compound	symmetry	method	shear modulus of elasticity [GPa]	modulus of elasticity in tension [GPa]
CuNi8Rh15O32	Cm	r2SCAN+U	50	137
Ta7Mo5	P4/mmm	r²SCAN	63	174
V5InC2	Immm	r²SCAN	104	267
In₂Ir₂O₇	Fd3̄m	r²SCAN	89	234
Th₃Pd₂Si₄	C2/m	r²SCAN	67	171
MnPt₅As	P4/mmm	r²SCAN	74	198
MgW15Rh48	Fmm2	r²SCAN	148	381
La₂Ni₂In	P4/mbm	r²SCAN	27	72
BeGeN₂	Pmc2₁	r²SCAN	159	381
WCuGe24Si32P6	P1	r²SCAN	56	138
Ho4Pd3AgAs4	Pm	r²SCAN	46	120
Nb₃P	P4₂/n	r²SCAN	77	206
Ti₂NbC₂	C2/m	r²SCAN	129	321
Bi4Ta2O11	P-1	r²SCAN	48	122
Hg2ZnSe3	Cc	r2SCAN+rVV10	17	47
Mg₂HgTe₃	Cc	r2SCAN+rVV10	13	35
TlCu₂O₂	Imma	r²SCAN	12	33
Rb₂SeCl₄	P4/mmm	r²SCAN	7	18
Tl₃AsO₄	P6₃	r²SCAN	9	21
Nd3SbO7	Cmcm	r²SCAN	79	200
Sc₃Si₅	P6̄2m	r²SCAN	79	188
KAlTe₂	C2/c	r2SCAN+rVV10	7	19
NbNiB3	Cmcm	PBEsol	127	332
Hf₄Zr₃N₈	C2/m	r²SCAN	172	417